DFT results

formula; space group; case; method; remark; formation energy from the elements [eV per atom]
Sr4Rh2Au2CN; I4/mmm; -; r2SCAN; -; -0.62
Sr3CoC3P2N; #6; -; HSE06; -; -0.28
Pr2SeH4; #166; -; PBEsol; -; -0.96
ScAuTe2; #166; -; r2SCAN+rVV10; -; -0.67
LaCdAg3Si2; #38; -; r2SCAN; doubtful: it includes the strain energy of another functional's geometry; -0.32
Y2TiNb3Ge4; #21; -; PBEsol; -; -0.69
MnCo4Ge6; #121; -; PBEsol; -; -0.20
ZrTaNbWS8; #8; -; r2SCAN+D3(BJ); -; -1.23
SrCa2PbTe4; #10; -; HSE06; -; -1.51
CoNi2Ga; P4/mmm; -; MS-B86bl; -; -0.26
SnPb2STe2; Imm2; -; r2SCAN; -; -0.44
Rh8Cu; #139; -; MS-B86bl; doubtful: it includes the strain energy of another functional's geometry; 0.06
TiMo3Se2Te6; #156; -; HSE06; doubtful: it includes the strain energy of another functional's geometry; -0.52
KRuF6 (potassium hexafluororuthenate(V)); #148; -; LDA; -; -2.30
Ti3ZrBi2P2; #187; ordering with P3m1 symmetry, 23% of pairs unlike; r2SCAN-L; doubtful: it includes the strain energy of another functional's geometry; -0.83
Ti2VAu; P42/mmc; -; PET-OMat-S (machine-learned potential); -; -0.25
RbCuMgS2; Cmme; -; PET-OMAD-S (machine-learned potential); -; -1.02
Hg3SnSe2Br6; #12; -; PBEsol; -; -0.58
C17H10N5O8S4; #2; -; optB86b-vdW; doubtful: it includes the strain energy of another functional's geometry; -0.16
Sc5GaN6; P4/mmm; -; rev-vdW-DF2; doubtful: it includes the strain energy of another functional's geometry; -1.85
V2Se3Te; #187; -; r2SCAN+rVV10; -; -0.71
Mn2FePtNi2; #99; -; WC; doubtful: it includes the strain energy of another functional's geometry; -0.01
Cd3PbTe4; Pm-3m; -; SCAN; doubtful: it includes the strain energy of another functional's geometry; -0.31
Cu9Ni2Au; P4/mmm; -; r2SCAN; -; 0.01